First-principles data

With r²SCAN+D3(BJ), we obtain for a sheet of Bi2Se2Te (space group R3m) (2 layers) (remark: doubtful) an ionisation energy of 5.1 eV. Calculations on the (001) cubic RhAsTe surface (space group No. 198) (15.4 Å thin film) with OFR2 yield an ionisation energy of 4.8 eV. With HSE, we obtain for the (11-20) rhombohedral MgLu2TiO6 surface (space group No. 148) (8.1 Å thin film) an ionisation energy of 7.1 eV. Calculations on the (010) surface of Cr2O3 (space group Immm) (5.8 Å film) with r²SCAN (remark: not the ground state) yield an ionisation energy of 4.4 eV. With LDA, we obtain for the (010) monoclinic CaH2PbO2Br2 surface (space group No. 8) (9.7 Å thin film) an ionisation energy of 6.0 eV. With r²SCAN+SOC, we obtain for the (001) monoclinic LaYS3 surface (space group No. 11) (15.6 Å thin film) an ionisation energy of 6.0 eV. Calculations on the (001) triclinic Cd2CuP2O8 surface (space group No. 2) (19.5 Å thin film) with HISS yield an ionisation energy of 8.5 eV. With MVS, we obtain for the (11-20) surface of ScInSe2 (space group R3m) (7.6 Å film) an ionisation energy of 4.8 eV. With r²SCAN+rVV10, we obtain for the (001) monoclinic PbAl2TiO6 surface (space group No. 15) (11.1 Å thin film) an ionisation energy of 6.3 eV. Calculations on a sheet of B2S2O9 (space group C2) (3 layers) with LDA yield an ionisation energy of 9.3 eV. Calculations on the (100) tetragonal Na2HgSnSe4 surface (space group No. 82) (16.8 Å thin film) with HSE yield an ionisation energy of 6.2 eV. Calculations on the (11-20) trigonal CoPbO6At surface (space group No. 149) (7.8 Å thin film) with r²SCAN+rVV10 yield an ionisation energy of 6.3 eV. With r²SCAN, we obtain for the (100) monoclinic Cu2InAlS2Se2 surface (space group No. 5) (5.5 Å thin film) an ionisation energy of 5.1 eV. With LDA, we obtain for the (100) surface of Cs2NiH4 (space group I4/mmm) (12.2 Å film) an ionisation energy of 2.9 eV. Calculations on the (010) monoclinic HgZn3SSe3 surface (space group No. 8) (10.0 Å thin film) with GGA-PBEsol yield an ionisation energy of 5.6 eV. With r²SCAN, we obtain for the (101) tetragonal Ba4CaF10 surface (space group No. 87) (10.2 Å thin film) an ionisation energy of 7.3 eV. With mBEEF, we obtain for the (110) InP surface (14.5 Å thin film) an ionisation energy of 5.6 eV. In experiments on it, the ionisation energy is 5.68 eV (single crystal, (110) face, photoelectric threshold). With GGA-PBEsol, we obtain for the (110) monoclinic ScCuSe2 surface (space group No. 12) (11.1 Å thin film) an ionisation energy of 5.1 eV. With r²SCAN, we obtain for the (001) surface of KAuI4 (space group P21/c) (6.8 Å film) an ionisation energy of 5.8 eV. Calculations on the (110) monoclinic YMoN3 surface (space group No. 11) (8.9 Å thin film) with mBEEF yield an ionisation energy of 5.7 eV. Calculations on the (100) tetragonal Pb3Sn2SeTe4 surface (space group No. 139) (8.9 Å thin film) with HSE yield an ionisation energy of 4.7 eV. Calculations on the (110) surface of B2PAs (space group I-42d) (11.5 Å film) with HSE yield an ionisation energy of 5.8 eV. With HSE, we obtain for an atomically thin sheet of LuOBr an ionisation energy of 7.9 eV. Calculations on a sheet of InSbGeTe4 (space group R3m) (2 layers) with r²SCAN (remark: doubtful) yield an ionisation energy of 5.5 eV. With r²SCAN, we obtain for the (110) monoclinic Ac2Cu2O5 surface (space group No. 12) (7.8 Å thin film) an ionisation energy of 3.5 eV. With r²SCAN, we obtain for the (001) scheelite-type UGeO4 surface (11.0 Å thin film) an ionisation energy of 4.8 eV. Calculations on the (001) monoclinic AgBS2 surface (space group No. 4) (14.2 Å thin film) with LDA yield an ionisation energy of 5.7 eV. Calculations on the (010) monoclinic BeHg5Te6 surface (space group No. 8) (20.2 Å thin film) with BLYP yield an ionisation energy of 4.6 eV. With r²SCAN, we obtain for the (100) tetragonal Fr2AsOF5 surface (space group No. 107) (12.7 Å thin film) (remark: doubtful: the cell isn't fully relaxed) an ionisation energy of 6.1 eV. With HSE06@PBE, we obtain for the (001) surface of SnO2 (space group Fd-3m) (6.7 Å film) an ionisation energy of 7.5 eV. Experiment gives SnO2 (P42/mnm) an ionisation energy of 8.6 eV. With r²SCAN, we obtain for the (010) orthorhombic KNaPdS2 surface (space group No. 36) (16.5 Å thin film) an ionisation energy of 3.7 eV. With MS2, we obtain for the (10-10) trigonal Pb5SnS4Se2 surface (space group No. 164) (10.9 Å thin film) an ionisation energy of 4.8 eV.